Calculated properties

When LaScTa2S8 [Cm] is calculated with r²SCAN+rVV10, the calculated E$_{gap}$ is 0.77 eV.

When WMoO$_{6}$ [No. 123] is calculated with r2SCAN meta-GGA (remark: doubtful: it includes the strain energy of another functional's geometry), the ΔE$_{f}$ is -2.12 eV per atom.

When Pb$_{2}$SeTe [No. 166] (-1% biaxial strain in the (0001) plane) is calculated with PET-OMat-S (machine-learned potential), the mean atomic volume is 32.3 Å³/atom.

We ran PET-OMAD-S+D3(BJ) (machine-learned potential) on Ga$_{4}$Se$_{3}$S [No. 156] and found that its mean atomic volume is 22.1 Å³/atom.

We ran rev-vdW-DF2 on In$_{4}$Ga$_{3}$BN$_{8}$ [No. 6] (remark: doubtful: it includes the strain energy of another functional's geometry) and found that its ΔE$_{f}$ is -0.15 eV per atom.

When CdZnSe$_{2}$ [No. 156] is calculated with PET-MAD-S 1.6 (machine-learned potential), the mean atomic volume is 25.7 Å³/atom.

When cubic diamond (carbon) (at 2 GPa) is calculated with r2SCAN meta-GGA, the hole conductivity effective mass (directional harmonic mean) is 0.320 mₑ. Experimentally, C (diamond, Fd-3m) at ambient pressure has a hole mass of 1.1 m_e (300 K).

We ran DFT (PBEsol) on InGa2P3 [I-4m2] and found that its electron band mass is 0.10 mₑ.